Simulation summary

SiH₄* + I* -> SiH₃* + HI* on Cu (111)
functional: rev-vdW-DF2
remark: not checked against measurements
surface reaction energy ΔE, each adsorbate in its own cell: 1.14 eV